First-principles data

formula  symmetry  theory  remark  ω_max(Γ) [1/cm]
Ca3GdNP2  Immm  MACE-MPA-0 (machine-learned potential)  without LO-TO splitting  467
InCoF6  No. 148  PET-OMat-S (machine-learned potential)  without LO-TO splitting  476
V5MnCo4  No. 123  MACE-MPA-0 (machine-learned potential)  doubtful: it relaxed to a cell whose proportions differ from the given one's by over 8%; without LO-TO splitting  256
Pb6SiGeO2  No. 123  HISS  without LO-TO splitting  371